Simulation summary

- ErFe3N4 (Pnma), without spin polarization: DFT (r2SCAN) formation enthalpy -0.34 eV atom⁻¹
- HfMnB4 (Pbam), compare: mixture: DFT-LDA volume in the local-density approximation 8.33 Å³/atom, E_f (LDA) -0.743 eV atom⁻¹, maximum local magnetic moment (LDA) 0.00 μB
- Tl4Sb4TeS7 (R3m): vdW-DF-cx magnetization M 0.00 μB per atom
- Ti9V2Co2NiC11 (P4/mmm), double counting: fixed, bands: pbesol, kelvin: 600: PBEsol+DMFT at 600 K with a fixed double counting percentage of magnetic-ion-derived states at the poorer edge of the DMFT gap E_g, reported as 0 if E_g is zero or set by a wide band 0.00 %
- Ti2SiN4 (P-4m2): DFT (r2SCAN) ρ_calc 4.26 g/cm^3, decomposition energy ΔE_d (compound minus competing phases) 130 meV atom⁻¹, E_coh per atom 6.18 eV atom⁻¹, electronic density of states at the Fermi level N(E_F) 0.20 per eV per atom
- β-iron(II) selenide (P4/nmm): r2SCAN+rVV10 magnetization M 0.00 μB per atom
- Hf4MnAlB4 (P-6m2): DFT (r2SCAN) (remark: the magnetic order is undecided) magnetization M 0.00 μB per atom
- BaAuGaSe3 (P4cc): r2SCAN+rVV10 computed E_g^dir 1.63 eV
- Y3GeTaCl5 (Pm): r2SCAN+rVV10 (remark: the magnetic order is undecided) magnetization M 0.00 μB per atom
- Pt4AsS3 (P-42m): DFT (r2SCAN) K_0 131 GPa
- LaYGa2O6 (C2/c): DFT (r2SCAN) ρ_calc 5.90 g/cm^3, E_coh per atom 6.06 eV atom⁻¹
- Cs2BaTiS5 (P2_1): rev-vdW-DF2 V/N 28.4 Å³/atom
- Ni2SnO4 (Cmmm): r2SCAN+U V/N 11.2 Å³/atom
- RbCdAs (P4/nmm): r2SCAN+rVV10 computed energy band gap 0.59 eV
- LaCoC (P4_2/mmc), (100) facet, without spin polarization: DFT (PBEsol) surface formation energy 1.55 J/m2
- CrGe2O6 (Fdd2): DFT (r2SCAN) (remark: the magnetic order is undecided) maximum magnetic moment on an individual atom 1.73 μB, magnetization 0.28 T, energy advantage of parallel spin alignment over the best alternative arrangement 0.0 meV per magnetic atom
- Sr3YScAs4 (Pnma): DFT (r2SCAN) ρ_calc 4.45 g/cm^3, decomposition energy ΔE_d (compound minus competing phases) 93 meV atom⁻¹, E_coh per atom 4.21 eV atom⁻¹
- CoRhGe (Pnma): DFT (PBEsol) maximum magnetic moment on an individual atom 0.73 μB, magnetization 0.23 T, Fermi-level spin polarization magnitude 27 %, energy advantage of parallel spin alignment over the best alternative arrangement 5 meV per magnetic atom
- CaNi2H2 (I4/mmm), double counting: fixed, bands: pbesol, kelvin: 600: PBEsol+DMFT at 600 K with a fixed double counting, paramagnetic gap in the paramagnetic DMFT spectral function 0.0 eV, mass enhancement m*/m from DFT+DMFT 2.00, DMFT electronic specific heat coefficient per formula unit 24.7 mJ/(mol K²), largest long-lived local moment along one axis in paramagnetic DMFT 0.30 μB, highest DMFT-calculated instantaneous local moment along the quantization axis 1.02 μB
- Mn2NiZn (Fm-3m): DFT (r2SCAN) V/N 13.2 Å³/atom
- LaV3O6 (C2/m): r2SCAN+U computed energy band gap 1.16 eV
- MnZrO3 (R3c): r2SCAN+U formation enthalpy -3.06 eV atom⁻¹
- manganese orthotellurate (R3): r2SCAN+U formation enthalpy -1.77 eV atom⁻¹
- Mn5Ga2O8 (I-42m): r2SCAN+U shear modulus μ 25 GPa, Young modulus 69 GPa